When intermetallic Sc₃NiZn₂ in P3̄m1 (at 3 GPa) is calculated with DFT-r2SCAN, the mean density of states in a window of roughly ±0.2 eV centred on E_F is 0.632 states/eV per atom.
We ran DFT-HSE06 on ordered K₁.₅Rb₁.₅H₂F in C2 and found that its calculated electronic band gap is 4.58 eV.